{"formula": "monoclinic HfO2", "case": "Li interstitial defect (Li_i)", "xc": "HSE06", "metastable E(+/0) - E_VBM [eV]": 5.43, "metastable donor ionization energy (+/0) [eV]": 0.26}
{"formula": "alpha-Al2O3", "sg": "R-3c", "case": "C on Al's site next to F on O's site", "xc": "HSE06", "remark": "C_Al–F_O(-3) has rearranged away from the named sites; C_Al–F_O can rearrange into a lower defect", "metastable E(2-/3-) - E_VBM [eV]": 5.35, "metastable E_CBM - E(2-/3-) [eV]": 2.76}
{"formula": "alpha-quartz SiO2", "sg": "P3_221, no. 154", "case": "substitutional Ga on the Si site neighboring a Li interstitial defect (Ga_Si–Li_i)", "xc": "HSE06", "remark": "Ga_Si–Li_i(-2) can rearrange into a lower defect; the host may rearrange around Ga_Si–Li_i(-2); some electrons of Ga_Si–Li_i(-2) may be the host's own; Ga_Si–Li_i can rearrange into a lower defect", "metastable E(-/2-) - E_VBM [eV]": 6.74, "metastable E_CBM - E(-/2-) [eV]": 1.04}
{"formula": "monoclinic ZrO2", "sg": "P2_1/c, no. 14", "case": "substitutional Sr on the Zr site neighboring a vacancy on the O sublattice (Sr_Zr–V_O)", "xc": "HSE06", "remark": "the host may rearrange around Sr_Zr–v_O(+2)", "metastable E(2+/+) - E_VBM [eV]": 1.24, "metastable E_CBM - E(2+/+) [eV]": 3.97}
{"formula": "zircon-type HfSiO4", "case": "substitutional Al on the Si site neighboring substitutional N on the O site (Al_Si–N_O)", "xc": "r2SCAN", "metastable E(+/0) - E_VBM [eV]": 0.69, "metastable acceptor ionization energy (0/-) [eV]": 1.31}
{"formula": "beta-Si3N4", "case": "substitutional Al on the Si site neighboring substitutional Ge on the Si site (Al_Si–Ge_Si)", "xc": "r2SCAN", "remark": "Al_Si–Ge_Si(-3) has rearranged away from the named sites; some electrons of Al_Si–Ge_Si(-3) may be the host's own", "metastable E(2-/3-) - E_VBM [eV]": 3.30}
{"formula": "β-Ga2O3", "case": "substitutional C on the O site neighboring substitutional Cl on the O site (C_O–Cl_O)", "xc": "HSE06", "metastable E(+/0) - E_VBM [eV]": 3.71, "metastable donor ionization energy (+/0) [eV]": 0.48, "metastable acceptor ionization energy (0/-) [eV]": 2.74, "metastable E_CBM - E(0/-) [eV]": 1.45}
{"formula": "wurtzite AlN", "case": "substitutional Y on the Al site neighboring a H interstitial defect (Y_Al–H_i)", "xc": "r2SCAN", "metastable E(+/0) - E_VBM [eV]": 3.94, "metastable acceptor ionization energy (0/-) [eV]": 1.63}
{"formula": "hexagonal La2O3", "sg": "P-3m1, no. 164", "case": "substitutional F on the O site neighboring a vacancy on the La sublattice (F_O–V_La)", "xc": "HSE06", "remark": "the host may rearrange around F_O–v_La(0); F_O–v_La can rearrange into a lower defect", "metastable acceptor ionization energy (0/-) [eV]": 1.98, "metastable E_CBM - E(0/-) [eV]": 3.33}
{"formula": "monoclinic ordered Hf0.5Zr0.5O2", "sg": "Pc, no. 7", "case": "interstitial O (O_i), ordered mixed crystal", "xc": "PBE0", "remark": "the host may rearrange around O_i(+2)", "metastable E(2+/+) - E_VBM [eV]": 1.47}
{"formula": "monoclinic InGaZnO4", "sg": "P2/m, no. 10", "case": "substitutional Li on the Zn site neighboring a vacancy on the Zn sublattice (Li_Zn–V_Zn), ordered mixed crystal", "xc": "r2SCAN", "remark": "the host may rearrange around Li_Zn–v_Zn(0)", "metastable acceptor ionization energy (0/-) [eV]": 0.64}